First-principles data

PBE+D3 gives B1 lanthanum monosulphide (remark: without LO-TO splitting) a highest zone-center phonon of 262 cm-1.